DFT results

scalar-relativistic LDA run on pair of neutral Rh and Cd atoms in vacuum, lowest state found, referenced to the free atoms (remark: not checked against measurements) finished: two-body interaction energy at 0.35 Å separation = 8457.8 eV, two-body interaction energy at 0.4 Å separation = 5800.2 eV, two-body interaction energy at 0.45 Å separation = 4155.0 eV, two-body interaction energy at 0.5 Å separation = 3078.0 eV, two-body interaction energy at 0.6 Å separation = 1754.6 eV, two-body interaction energy at 0.7 Å separation = 1002.9 eV